Computed values

Within LDA, a Fe dopant on a Co site in ScRu2CoGa4 (space group R-3m) (1-in-4 replacement) is found to have a density of states N(E) averaged over approximately EF ± 0.4 eV of 0.550 states/eV per atom.
Within r²SCAN, a neutral vacant Al site in Ni2AlO4 (space group I41/amd) (28 atoms/cell) is found to have a density of states N(E) averaged over approximately EF ± 0.4 eV of 0.289 states/eV per atom, a near-EF spin polarization of 99.91 %, a M_tot per cell of 9 μ_B and a maximum atom-resolved spin moment of 1.042 μ_B.
Within PBEsol, ZrAl2Si (space group I4/mmm) is found to have a density of states N(E) averaged over approximately EF ± 0.4 eV of 0.367 states/eV per atom.
Within r²SCAN+D4, Ga2AlN2P (space group P63mc) is found to have a density of states N(E) averaged over approximately EF ± 0.4 eV of 0.040 states/eV per atom.
A neutral vacant Ru site in RuFeIr4 (space group Pmmm) (36 atoms/cell) was studied in optB88-vdW, where its density of states N(E) averaged over approximately EF ± 0.4 eV equals 1.095 states/eV per atom, its near-EF spin polarization equals -3.11 %, its M_tot per cell equals 12.89 μ_B and its maximum atom-resolved spin moment equals 2.407 μ_B.
TiAuZnGa (space group P-1) was studied in LDA, where its density of states N(E) averaged over approximately EF ± 0.4 eV equals 0.566 states/eV per atom.
A neutral vacant Mg site in MgAu5Cu4 (space group P4/mmm) (40 atoms/cell) was studied in r²SCAN, where its density of states N(E) averaged over approximately EF ± 0.4 eV equals 0.284 states/eV per atom.
Within r²SCAN, an Y dopant on a Ca site (10-fold site) in Ca5Pt2 (space group P-1) (1-in-20 replacement) is found to have a density of states N(E) averaged over approximately EF ± 0.4 eV of 0.561 states/eV per atom.
Within HSE06, an As dopant on a S site (4-fold site) in BaCo2S3 (space group Cmcm) (1-in-12 replacement) (remark: doubtful: the run may have ended in a false, metastable or unconverged electronic or spin state) is found to have a density of states N(E) averaged over approximately EF ± 0.4 eV of 0.061 states/eV per atom and a near-EF spin polarization of 38.18 %.
Within r²SCAN, an In dopant on a Sr site (6-fold site) in Sr4MoO6 (space group R-3c) (1-in-16 replacement) is found to have a density of states N(E) averaged over approximately EF ± 0.4 eV of 0.256 states/eV per atom, a near-EF spin polarization of 99.95 %, a M_tot per cell of 9 μ_B and a maximum atom-resolved spin moment of 1.542 μ_B.
A Ga dopant on a Zn site in Sr2ZnIn2 (space group C2/m) (1-in-6 replacement) was studied in HISS, where its density of states N(E) averaged over approximately EF ± 0.4 eV equals 0.506 states/eV per atom.
Within PBEsol, Sc6SbSe5 (space group C2/m) is found to have a density of states N(E) averaged over approximately EF ± 0.4 eV of 0.555 states/eV per atom.